Calculated properties

Ti3W4 in Fmm2 by r2SCAN+rVV10 → volume per atom 16.0 Å^3/atom
MgSnSi2O6 in R3, sheet, 2 layers by HSE06+D3 (remark: doubtful) → conduction band minimum below the vacuum level 0.71 eV
V2MoO6(001) surface in #136, 8.2-Å-thick slab by HISS (remark: doubtful: it includes the strain energy of another functional's geometry) → surface formation energy 1.23 J/m²
ZrTaSn2Se8 in P2/m, neutral Sn vacancy, 36-atom cell by r2SCAN+D3(BJ) (remark: doubtful: the cell, or its vacuum, may be too small for this result) → DOS near EF (about ±0.4 eV) 0.197 states/eV per atom